Computed values

When MgNbCo2 (P4/mmm) is calculated with PBEsol, the elastic constant C13 is 78.20 GPa, the elastic constant C33 is 144.1 GPa, the elastic constant C44 is 63.07 GPa, the largest spin moment on one atom is 0.378 μB, the Poisson's ratio (Hill average) is 0.292 and the longitudinal speed of sound in a polycrystal is 5.423 km/s.

We ran PBEsol on ScRuZn2 (I4/mmm) and found that its elastic constant C13 is 112.9 GPa, its elastic constant C33 is 184.9 GPa, its elastic constant C44 is 96.79 GPa, its Drude plasma energy (mean over directions) is 5.031 eV, its Drude plasma energy (in the basal plane) is 5.323 eV and its Drude plasma energy (along c) is 4.389 eV.